- (11-20) RhKTe2 surface (#160), d_slab = 6.1 Å: DFT-PBEsol specific surface energy 0.58 J m⁻²
- (110) Ru3Ti2Y surface (#123), d_slab = 4.4 Å: DFT-r2SCAN (remark: doubtful) density of states N(E) averaged over approximately EF ± 0.2 eV 0.955 states/eV per atom
- Mn2TiSe4 (Cm): r²SCAN+rVV10 total magnetic moment per atom 1.43 Bohr magnetons per atom
- LaSrGe4 (#119), neutral Sr(La), calculated in a cell of 30 atoms: DFT-HSE06 density of states N(E) averaged over approximately EF ± 0.4 eV 0.260 states/eV per atom
- Al2SiS (#122): HISS calculated minimum vertical band gap 2.409 eV
- (100) TaTi3 surface (#44), d_slab = 5.6 Å: rev-vdW-DF2 (remark: doubtful: it includes the strain energy of another functional's geometry) specific surface energy 2.23 J m⁻²
- (001) VB surface (#62), d_slab = 8.5 Å: DFT-HSE06 work function φ 4.31 eV
- SnCuCa (#62), neutral Ca(i), calculated in a cell of 24 atoms: DFT-PBEsol density of states N(E) averaged over approximately EF ± 0.4 eV 0.438 states/eV per atom